Computed values

According to DFT (LDA), WMoSe2Te2 (P-6m2) (remark: doubtful: it includes the strain energy of another functional's geometry) has a formation energy of -0.35 eV per atom.